DFT results

Within PBEsol ΔSCF on r2SCAN+rVV10 geometries, a surface W atom (bonded to H and 10 W; level with the adsorbate-free surface's top heavy atom; one of 2 alike) beside reacted BuSH (split into C4H9S (on W) and H (on W)) on uncovered (110) face of tungsten (θ = 0.88 nm⁻²) (remark: its lab check passed, but had no case like this; other products may be lower) is found to have a core-level W 4f7/2 binding energy (from the Fermi level, calibrated to one measured line) of 31.19 eV and a core-level W 4f7/2 binding-energy shift (relative to the substrate's own line) of -0.20 eV.